DFT results

## H4I2MgO2 in No. 12, Se at the I position, 1 out of 6
DFT-PBEsol results
substitutional energy: 2.3 eV

## Mo2O8Zr in No. 12, W at the Mo position, 1 out of 8
hybrid DFT (HSE06) results
remark: doubtful: it includes the strain energy of another functional's geometry
substitutional energy: -1.4 eV